{"compound": "hydroxylated α-quartz SiO2(0001) (9.7 geminal silanols/nm²)", "system": "ordered monolayer of the silanetriol C12H25F3O3Si (O-H* + R-Si(OH)3 → O-Si(OH)2R* + H2O, R = 12,12,12-trifluorododecyl)", "method": "rev-vdW-DF2", "remark": "not checked against measurements; the silanes aren't cross-linked; a small difference, which magnifies errors; at one density or more, includes a rearrangement of the surface", "reaction energy per additional molecule as coverage goes from 3.25 to 4.87 nm⁻² (negative if favourable) [eV]": -1.2}
{"compound": "amorphous Al2O3 with 7.2 OH/nm²", "system": "inhibitor layer of CF3C2H4SH (bound by CF3C2H4SH + OH* → C3H4SF3* + H2O), 1.11 nm² cell", "method": "r2SCAN+rVV10", "remark": "this method missed its lab check on layers' densities and losses; one patch of a glass that a learned potential made; the full layer is unfavourable at 200 °C and 100 Pa; the slab has a lower form", "reaction energy per added molecule from 1.8 to 2.7 per nm² [eV]": 0.21, "reaction energy per added molecule from 2.7 to 3.6 per nm² [eV]": 0.49}
{"compound": "pristine Cu2O(111)", "system": "ordered monolayer of the sulfonic acid C4H10O3S (R-SO3H → RSO3* + H*, R = butyl, H* on a surface anion)", "method": "BEEF-vdW on rev-vdW-DF2 geometries", "remark": "not checked against measurements; a non-stoichiometric surface may be more stable; a small difference, which magnifies errors; at one density or more, not every molecule is bonded to the surface; at one density or more, protons moved, so the layer isn't quite the equation's product; at one density or more, includes a rearrangement of the surface", "reaction energy per additional molecule as coverage goes from 3.23 to 4.84 nm⁻² (negative if favourable) [eV]": -0.3}
{"compound": "clean copper (111) surface", "system": "inhibitor layer of benzotriazole (bound by benzotriazole → C6H4N3* + ½ H2), 1.48 nm² cell", "method": "RPBE//r2SCAN+rVV10", "remark": "r2SCAN+rVV10 missed its lab check on layers' densities and losses", "reaction energy per added molecule from 4 to 4.7 per nm² [eV]": 2.11, "reaction energy per added molecule from 4.7 to 5.4 per nm² [eV]": 4.09}